Simulation summary

r²SCAN+rVV10 predicts that (benzene)(1,3-cyclohexadiene)ruthenium adsorbed on Mo(110), with half a layer of O in threefold hollows (2×1) (coverage 0.89 per nm², intact) (remark: partly dissociated, with a bond stretched by over 18%; at best metastable, as a reacted form is lower in r2SCAN+rVV10) has a net charge of the adsorbed species by Bader partitioning of 0.10 e and a change in work function on adsorption (ΔΦ) of -1.23 eV.

rev-vdW-DF2 gives CH₃C(C)CC(CH)CH₂* on Ru(101̄5) a net charge of the adsorbed species by Bader analysis of -1.27 e, an adsorption-induced work function shift Δφ for a surface area of 1.35 nm² per adsorbate of -0.44 eV and a highest harmonic vibrational frequency of the adsorbate of 3048 1/cm.

r²SCAN+rVV10 predicts that tBuOH adsorbed on Ir(111), with a quarter layer of O in fcc hollows (2×2) (molecular adsorbate, areal density 0.98 nm⁻²) has a net charge of the adsorbed species by Bader partitioning of 0.13 e and a change in work function on adsorption (ΔΦ) of -1.14 eV.

rev-vdW-DF2 predicts that BHOC(CH3)(CHC(CH3)(O)) adsorbed on Rh(111) has a net charge of the adsorbed species by Bader analysis of -0.27 e, an adsorption-induced work function shift Δφ for a surface area of 1.01 nm² per adsorbate of -0.78 eV and a highest harmonic vibrational frequency of the adsorbate of 3039 1/cm.